First-principles data

formula	method	Nb-As distance to the leaving ligand in the reactant [Å]	total Wiberg-Mayer bond order to the leaving ligand	relaxed force constant of the bond that breaks [N/m]	Bader charge on the leaving ligand in the reactant [e]	electronic dissociation energy to unrelaxed fragments [kJ/mol]
gas-phase reaction NbCl5(AsH3) → NbCl5 + AsH3	PBE0-D3(BJ)	2.823	0.39	60	0.17	86